Within PBEsol, the (110) surface of Ir5Rh4Co [P4/mmm] (7.6 Å film) is found to have a net magnetization of 0.18 Bohr magnetons per atom.
Within PBEsol+SOC, Li9Mg2CoO3 [P-3m1] is found to have a net magnetization of 0.07 Bohr magnetons per atom.